crystal & symmetry & case & method & remark & result \\
\hline
SnGeS$_{4}$ & P2/m & - & optB88-vdW & - & atomic volume 22 A^3/atom \\
LiSbTe$_{2}$ & R$\bar{3}$m & neutral $\mathrm{Sb_{Te}}$, biaxially strained by -1% in the (0001) plane (ordered-cell indices), supercell of 28 atoms, chemical potentials of the pure elements & revPBE+D3(BJ) & doubtful: it includes the strain energy of another functional's geometry & E$_{form}$ 1.0 eV \\